Compound, System, Functional, Remark, Segregation energy from the same sort of site in bulk NiAl (negative if bound) (most stable site) [eV]
Ru_Ni substitution at the Σ3 (111)[1-10] STGB in CsCl-type NiAl, 1.76 solute atoms per nm², r2SCAN, not checked against measurements, -0.18